Calculated properties

We ran r2SCAN meta-GGA on Pd6AuGa2 (space group Fmmm) and found that its volume per atom is 15 Å³ per atom. When NpH3 (neptunium trihydride) (space group P63/mmc) is calculated with r2SCAN meta-GGA, the nearest-neighbour spacing d(H–H) is 2.11 Å and the closest Np–H contact distance is 2.17 Å. When intermetallic LaCoRuGa2 (space group I-4m2) is calculated with r2SCAN meta-GGA, the calculated bandgap energy is 0.0 eV. When the lanthanum rhodium aluminum silicide La2Rh4AlSi3 (space group P-4m2) is calculated with r2SCAN meta-GGA, the interband part of Im ε(ω) at a photon energy of 0.5 eV is 66, the interband part of Im ε(ω) at a photon energy of 0.75 eV is 55, the interband part of Im ε(ω) at a photon energy of 1 eV is 37, the interband part of Im ε(ω) at a photon energy of 1.25 eV is 25, the interband part of Im ε(ω) at a photon energy of 1.5 eV is 20 and the interband part of Im ε(ω) at a photon energy of 2 eV is 13.